DFT results

Crystal, Space group, Case, Theory, Density of states within about 0.2 eV of the Fermi level [states/eV per atom]
monoclinic V3WCr, No. 12, -, DFT-HSE06, 0.827
LaY4Al2, -, "(11-20) film, about 8 Å thick (on the ordered crystal's own axes)", HSE12, 0.796